Calculated properties

Compound, Space group, Theory, Elastic constant (C11) [GPa], Elastic constant (C12) [GPa], Elastic constant (C13) [GPa], Elastic constant (C22) [GPa], Elastic constant (C23) [GPa], Elastic constant (C33) [GPa]
monoclinic Ba3BiAs, P2_1/c, r²SCAN+rVV10, 60.1, 17.5, 15.6, 48.3, 22.2, 32.6